Computed values

[DFT (r2SCAN)] amorphous InZnO_x (In/Zn = 1/5), O atom (bonded to 1 In and 3 Zn; 3.54 Å from the defect) at interstitial H (charge +1; as a hydroxyl; nearest metals Zn at 2.2 Å, Zn at 2.4 Å, Zn at 2.6 Å, Zn at 2.7 Å and In at 2.8 Å) (remark: such values missed their lab check; a learned potential made the glass): C_Q(¹⁷O) = -2.94 MHz, quadrupolar asymmetry = 0.14
[LAK on r2SCAN geometries] non-crystalline In–Ga–Zn oxide with [In]:[Ga]:[Zn] = 2:1:2, O atom (bonded to 2 In and 1 Ga; 3.09 Å from the defect) at interstitial H (charge -1; as a hydroxyl; nearest metals Zn at 2.4 Å, In at 2.5 Å, Zn at 2.7 Å, In at 2.9 Å and In at 3.0 Å) (remark: such values missed their lab check; a learned potential made the glass; it may ionize in a larger cell; metals trap two of the electrons, and in HSE06 such forms are almost never as stable as charge +1): C_Q(¹⁷O) = 5.89 MHz
[DFT (r2SCAN)] amorphous InGaO_x (In/Ga = 1/1), O atom (neighbours Ga at 1.83 Å (which has 4 O), Ga at 1.94 Å (4 O), In at 2.08 Å (5 O); 2.47 Å from the defect) at interstitial H (charge -1; as H on metal; nearest metals Ga at 1.6 Å, In at 2.0 Å, Ga at 2.7 Å, In at 2.7 Å and Ga at 3.3 Å) (remark: such values missed their lab check; a learned potential made the glass; usually not the lowest form at this charge): C_Q(¹⁷O) = 5.52 MHz, quadrupolar asymmetry = 0.13
[LAK on r2SCAN geometries] amorphous InGaO_x (In/Ga = 1/5), O atom (bonded to 3 Ga; 2.88 Å from the defect) at an O vacancy holding two H (charge +2; as one H on metal and a hydroxyl; the missing O was bonded to 3 Ga; nearest metals Ga at 1.8 Å, Ga at 2.1 Å, Ga at 2.1 Å, Ga at 3.1 Å and Ga at 3.6 Å) (remark: such values missed their lab check; a learned potential made the glass): C_Q(¹⁷O) = 5.19 MHz
[LAK on r2SCAN geometries] non-crystalline In–Ga–Zn oxide with [In]:[Ga]:[Zn] = 10:1:1, O atom (bonded to 4 In; 3.50 Å from the defect) at interstitial H (charge -1; as H on metal; nearest metals In at 1.9 Å, In at 2.2 Å, Ga at 2.9 Å, Zn at 2.9 Å and In at 3.1 Å) (remark: such values missed their lab check; a learned potential made the glass; usually not the lowest form at this charge; the sign means little, as η is near 1): C_Q(¹⁷O) = 2.17 MHz
[LAK on r2SCAN geometries] a-InGaZnO4 obtained at a quenching rate of 3 K ps⁻¹, O atom (bonded to 1 In and 2 Ga; 3.66 Å from the defect) at an O vacancy (charge +2; the missing O was bonded to 2 In and 2 Zn; nearest metals Zn at 2.1 Å, In at 2.2 Å, In at 2.3 Å, Zn at 2.5 Å and Ga at 2.7 Å) (remark: such values missed their lab check; a learned potential made the glass; includes a lasting rearrangement of the glass): C_Q(¹⁷O) = 4.91 MHz
[DFT (r2SCAN)] glassy In2O3, O atom (bonded to 3 In at 2.02 to 2.12 Å) (the lower in coupling of 2 such), defect-free, quenched sample 6 (remark: such values missed their lab check; a learned potential made the glass): C_Q(¹⁷O) = 5.28 MHz, quadrupolar asymmetry = 0.47
[HSE06 on r2SCAN geometries] amorphous In-Ga-Zn oxide (In:Ga:Zn = 4:1:1), O atom (bonded to 4 In at 2.09 to 2.41 Å), defect-free, quenched sample 6 (remark: such values missed their lab check; a learned potential made the glass): C_Q(¹⁷O) = -2.66 MHz